diamond cubic Si in Fd-3m, no. 227, Cl substitutional, ground-state structure at each charge state q; HSE06 hybrid DFT (remark: the spin is unsure; it may have changed its form); transition level above the valence band top at -2% biaxial strain in the (001) plane in the most favourable orientation (+1/0): 0.679 eV